First-principles data

A surface W atom (bonded to 10 W, and to O of the adsorbate; 0.1 Å above the adsorbate-free surface's top heavy atom; one of 3 alike) beside intact adsorbed acetic acid on bare W(110) slab (coverage 0.88 × 10¹⁴ cm⁻²) was studied in r²SCAN ΔSCF on r²SCAN+rVV10 geometries (remark: its lab check passed, but had no case like this; at best metastable, as a reacted form is lower), where its core-level W 4f7/2 binding energy (from the Fermi level, calibrated to one measured line) equals 31.39 eV, its core-level W 4f7/2 binding-energy shift (relative to the substrate's own line) equals 0.00 eV, its initial-state part of the W 4f7/2 shift (relative to the substrate's own line) equals 0.17 eV and its final-state (screening) part of the W 4f7/2 shift (relative to the substrate's own line) equals -0.17 eV.